Calculated properties

Q: What does HSE06 on r2SCAN geometries give for an O atom (bonded to 3 Ga at 1.86 to 1.95 Å) (the highest in coupling of 3 such) in a-Ga2O3 (defect-free, quenched sample 1) (remark: such values missed their lab check; a learned potential made the glass)?
A: The C_Q(¹⁷O) is 6.38 MHz.

Q: What does r2SCAN give for an O atom (bonded to 2 In, 1 Ga and 1 Zn; 3.44 Å from the defect) at interstitial H (charge -1; as a hydroxyl; nearest metals Ga at 2.3 Å, Zn at 2.6 Å, Ga at 2.7 Å, Ga at 3.0 Å and In at 3.6 Å) in underdense amorphous InGaZnO4 of density 5.24 g/cm³ (remark: such values missed their lab check; a learned potential made the glass; metals trap two of the electrons, and in HSE06 such forms are almost never as stable as charge +1)?
A: The C_Q(¹⁷O) is -2.62 MHz and the quadrupolar asymmetry is 0.57.

Q: What does r2SCAN give for an O atom (bonded to 3 Ga; 2.67 Å from the defect) at an O vacancy holding two H (charge +2; as one H on metal and a hydroxyl; the missing O was bonded to 1 In, 2 Ga and 1 Zn; nearest metals Zn at 1.8 Å, In at 2.0 Å, Ga at 2.4 Å, Ga at 2.8 Å and Ga at 3.2 Å) in amorphous phase of In-Ga-Zn-O with 1:2:1 cation stoichiometry (remark: such values missed their lab check; a learned potential made the glass; includes a lasting rearrangement of the glass)?
A: The C_Q(¹⁷O) is 5.08 MHz and the quadrupolar asymmetry is 0.20.

Q: What does r2SCAN with semicore states give for an O atom (bonded to 3 In at 2.04 to 2.08 Å) in amorphous phase of In-Ga-Zn-O with 2:2:1 cation stoichiometry (defect-free, quenched sample 3) (remark: such values missed their lab check; a learned potential made the glass)?
A: The C_Q(¹⁷O) is 4.82 MHz.

Task: estimate the r2SCAN with semicore states result for an O atom (bonded to 1 In, 1 Ga and 2 Zn at 1.84 to 2.28 Å) in amorphous phase of In-Ga-Zn-O with 4:2:3 cation stoichiometry (defect-free, quenched sample 1) (remark: such values missed their lab check; a learned potential made the glass).
Answer: C_Q(¹⁷O) 4.21 MHz

Task: estimate the HSE06 on r2SCAN geometries result for an O atom (bonded to 1 Ga and 3 Zn; 2.69 Å from the defect) at an O vacancy (charge +2; the missing O was bonded to 3 Ga and 1 Zn; nearest metals Ga at 2.1 Å, Ga at 2.3 Å, Ga at 2.8 Å, Zn at 2.9 Å and Ga at 3.1 Å) in amorphous gallium zinc oxide with an atomic Ga:Zn ratio of 5:1 (remark: such values missed their lab check; a learned potential made the glass; includes a lasting rearrangement of the glass).
Answer: C_Q(¹⁷O) -2.80 MHz

Task: estimate the LAK on r2SCAN geometries result for an O atom (bonded to 1 Ga and 2 Zn; to 1 Ga and 3 Zn without the defect; 2.84 Å from the defect) at an O vacancy (charge +2; the missing O was bonded to 2 Ga and 2 Zn; nearest metals Zn at 2.4 Å, Ga at 2.4 Å, Zn at 2.5 Å, Ga at 3.0 Å and Zn at 3.1 Å) in amorphous In-Ga-Zn oxide (In:Ga:Zn = 1:3:6) (remark: such values missed their lab check; a learned potential made the glass).
Answer: C_Q(¹⁷O) 5.98 MHz

Task: estimate the HSE06 on r2SCAN geometries result for an O atom (bonded to 2 In and 1 Zn; 3.90 Å from the defect) at an O vacancy holding two H (charge 0; as two H on metals; the missing O was bonded to 3 In; nearest metals In at 2.0 Å, In at 2.1 Å, In at 2.3 Å, In at 2.8 Å and In at 3.3 Å) in amorphous In-Zn oxide (In:Zn = 5:1) (remark: such values missed their lab check; a learned potential made the glass).
Answer: C_Q(¹⁷O) -5.21 MHz

Q: What does HSE06 on r2SCAN geometries give for an O atom (bonded to 1 In and 2 Ga; 2.75 Å from the defect) at interstitial H (charge -1; as a hydroxyl; nearest metals In at 2.5 Å, In at 2.7 Å, Zn at 2.7 Å, In at 2.8 Å and Ga at 3.0 Å) in amorphous phase of In-Ga-Zn-O with 2:1:1 cation stoichiometry (remark: such values missed their lab check; a learned potential made the glass; metals trap two of the electrons, and in HSE06 such forms are almost never as stable as charge +1; includes a lasting rearrangement of the glass)?
A: The C_Q(¹⁷O) is 6.28 MHz.

Task: estimate the HSE06 on r2SCAN geometries result for an O atom (bonded to 3 In and 1 Zn; 3.73 Å from the defect) at interstitial H (charge -1; as a hydroxyl; nearest metals Zn at 2.5 Å, In at 2.6 Å, In at 2.6 Å, In at 3.0 Å and In at 3.3 Å) in amorphous phase of In-Ga-Zn-O with 10:1:1 cation stoichiometry (remark: such values missed their lab check; a learned potential made the glass; it may ionize in a larger cell; metals trap two of the electrons, and in HSE06 such forms are almost never as stable as charge +1).
Answer: C_Q(¹⁷O) -0.90 MHz

Q: What does HSE06 on r2SCAN geometries give for an O atom (bonded to 2 In and 1 Ga; 2.65 Å from the defect) at an O vacancy holding one H (charge +1; as H on metal; the missing O was bonded to 3 In and 1 Ga; nearest metals In at 2.1 Å, Ga at 2.1 Å, In at 2.4 Å, In at 2.6 Å and In at 3.3 Å) in amorphous indium gallium oxide with an atomic In:Ga ratio of 2:1 (remark: such values missed their lab check; a learned potential made the glass)?
A: The C_Q(¹⁷O) is 3.70 MHz.

Q: What does LAK on r2SCAN geometries give for an O atom (bonded to 3 In and 1 Zn at 1.96 to 2.25 Å) in amorphous phase of In-Ga-Zn-O with 4:1:1 cation stoichiometry (defect-free, quenched sample 4) (remark: such values missed their lab check; a learned potential made the glass)?
A: The C_Q(¹⁷O) is 4.22 MHz.

Task: estimate the r2SCAN result for an O atom (bonded to 3 In; to 3 In and 1 Ga without the defect; 2.59 Å from the defect) at interstitial H (charge -1; as a hydroxyl; nearest metals Ga at 2.4 Å, Ga at 2.5 Å, In at 2.7 Å, In at 2.7 Å and Ga at 2.7 Å) in amorphous In-Ga oxide (In:Ga = 1:1) (remark: such values missed their lab check; a learned potential made the glass; metals trap two of the electrons, and in HSE06 such forms are almost never as stable as charge +1; includes a lasting rearrangement of the glass).
Answer: C_Q(¹⁷O) 3.74 MHz and quadrupolar asymmetry 0.38

Task: estimate the HSE06 on r2SCAN geometries result for an O atom (bonded to 2 In, 1 Ga and 1 Zn; 3.89 Å from the defect) at interstitial H (charge +1; as a hydroxyl; nearest metals In at 2.4 Å, In at 2.5 Å, In at 2.6 Å, Ga at 3.1 Å and In at 3.1 Å) in amorphous phase of In-Ga-Zn-O with 3:1:1 cation stoichiometry (remark: such values missed their lab check; a learned potential made the glass; the sign means little, as η is near 1).
Answer: C_Q(¹⁷O) -1.82 MHz

Task: estimate the r2SCAN with semicore states result for an O atom (bonded to 1 In and 3 Zn at 1.98 to 2.12 Å) in amorphous phase of In-Ga-Zn-O with 5:1:6 cation stoichiometry (defect-free, quenched sample 4) (remark: such values missed their lab check; a learned potential made the glass).
Answer: C_Q(¹⁷O) 2.89 MHz

Task: estimate the LAK on r2SCAN geometries result for an O atom (bonded to 1 Ga and 3 Zn; 3.60 Å from the defect) at interstitial H (charge -1; as a hydroxyl; nearest metals Zn at 2.5 Å, Zn at 2.5 Å, Zn at 2.6 Å, Zn at 2.6 Å and Zn at 3.1 Å) in amorphous gallium zinc oxide with an atomic Ga:Zn ratio of 1:5 (remark: such values missed their lab check; a learned potential made the glass; metals trap two of the electrons, and in HSE06 such forms are almost never as stable as charge +1; includes a lasting rearrangement of the glass).
Answer: C_Q(¹⁷O) -2.58 MHz

Task: estimate the LAK on r2SCAN geometries result for an O atom (bonded to 3 In and 1 Zn; 2.56 Å from the defect) at an O vacancy (charge 0; the missing O was bonded to 4 In; nearest metals In at 1.7 Å, In at 2.2 Å, In at 2.3 Å, In at 2.6 Å and Zn at 3.1 Å) in amorphous indium zinc oxide with an atomic In:Zn ratio of 1:1 (remark: such values missed their lab check; a learned potential made the glass; includes a lasting rearrangement of the glass).
Answer: C_Q(¹⁷O) 2.64 MHz

Q: What does HSE06 on r2SCAN geometries give for an O atom (bonded to 2 In and 2 Zn; 3.23 Å from the defect) at interstitial H (charge -1; as a hydroxyl; nearest metals Zn at 2.4 Å, Zn at 2.5 Å, In at 2.5 Å, In at 2.9 Å and In at 3.3 Å) in amorphous In-Ga-Zn oxide (In:Ga:Zn = 5:1:3) (remark: such values missed their lab check; a learned potential made the glass; it may ionize in a larger cell; metals trap two of the electrons, and in HSE06 such forms are almost never as stable as charge +1; includes a lasting rearrangement of the glass)?
A: The C_Q(¹⁷O) is -3.08 MHz.

Task: estimate the LAK on r2SCAN geometries result for an O atom (neighbours In at 2.05 Å (which has 4 O), In at 2.25 Å (6 O), In at 2.27 Å (6 O), Zn at 2.28 Å (4 O); 1.96 Å from the defect) at an O vacancy (charge +2; the missing O was bonded to 1 In and 3 Zn; nearest metals Zn at 1.9 Å, Zn at 2.1 Å, In at 2.2 Å, Zn at 2.5 Å and Zn at 3.6 Å) in amorphous phase of In-Ga-Zn-O with 1:1:4 cation stoichiometry (remark: such values missed their lab check; a learned potential made the glass).
Answer: C_Q(¹⁷O) 2.49 MHz and quadrupolar asymmetry 0.65

Q: What does r2SCAN with semicore states give for an O atom (bonded to 1 In and 4 Zn at 1.95 to 2.27 Å) in amorphous indium zinc oxide with an atomic In:Zn ratio of 1:3 (defect-free, quenched sample 4) (remark: such values missed their lab check; a learned potential made the glass)?
A: The C_Q(¹⁷O) is 1.27 MHz.